According to TASK, zinc on the silicon site near the interface of a-SiO2 on a-InGaZnO4 (a-SiO2 side, 2.1 Å from interface 2, site with 4 O nearest neighbors) (remark: one site in one model; one charge is only metastable; includes a wider rearrangement of the stack; involves a charge at which the stack's own anions bond to each other; not converged with the cell's size; the same calculation in HSE06 missed its lab check) has a transition level above valence band of amorphous InGaZnO4 (+1/0) of -1.34 eV.